compound & space group & method & result \\
\hline
Cr$_{5}$MoSi$_{2}$ & P$\bar{4}$m2 & HSE06 & E$_{f}$ 0.36 eV/atom \\
CaY$_{2}$Ru & P4/mmm & PBEsol+DMFT & largest long-lived d-shell local moment in the paramagnetic state 0.071 μ_B; maximum instantaneous local moment of a d shell 1.454 μ_B; quasiparticle mass renormalisation 1.020 \\